With HSE06, we obtain for the oxygen–oxygen complex (O_{P}–O_{P}) in zinc-blende InP (charge +1, spin 1/2, about Cs symmetry, nucleus: P with 4 In at 2.56 to 2.57 Å, 6.65 Å from the atom with the most spin, mean of 2 alike) (remark: this charge is never the stable one) an atomic spin population (Voronoi partitioning) of 0.011 electrons, a spin-up minus spin-down s occupation in the atom's PAW sphere of 0.001 electrons and an integrated p spin density inside the atomic PAW sphere of 0.006 electrons.
With r2SCAN+rVV10, we obtain for the reaction Y(OCH3)* + 2 F* → Y vacancy + YF2(OCH3)(g) at a top Y atom (originally bonded to 3 O and 3 F) on fluorinated bixbyite Y2O3(111), with 3.1 F per nm² (1.94 nm² cell) (remark: not checked against measurements) an energy change on desorption of the etch product of 8.74 eV.